Task: estimate the DFT (LDA) result for ScAg<sub>2</sub>InO<sub>4</sub>(11-20) surface (P-3m1, no. 164) (slab thickness = 8.1 Å).
Answer: ionization potential (IP) 5.20 eV

Task: estimate the DFT-PBEsol result for the neutral Vac<sub>Ga</sub> defect (site 3 of 5) in Ga<sub>5</sub>N<sub>2</sub>P<sub>2</sub>Sb (Cm, no. 8) (cell size N<sub>atoms</sub> = 30).
Answer: DOS within ~0.4 eV of E<sub>F</sub> 0.192 states/eV per atom

Task: estimate the DFT (LDA) result for the Bi<sub>Te</sub> defect (site 4 of 4) in HfSnS<sub>2</sub>Te<sub>2</sub> (P3m1, no. 156) (1 out of 12) (remark: doubtful: it includes the strain energy of another functional's geometry).
Answer: substitution energy E<sub>sub</sub> 1.45 eV

Q: What does DFT (LDA) give for Mg<sub>4</sub>Co(0 0 1) surface (C2/c, no. 15) (slab thickness = 11.7 Å)?
A: The net spin moment is 0.11 μB/atom.